Calculated properties

formula  system  functional  Al-F distance (bond that the reaction forms) [Å]  Al-F Mayer bond order (bond that the reaction forms)
exit-channel complex of the gas-phase ligand exchange InF3 + Al(N(CH3)2)3 → In(N(CH3)2)F2 + Al(N(CH3)2)2F  spin singlet  ωB97X-D3(BJ)  1.68  1.11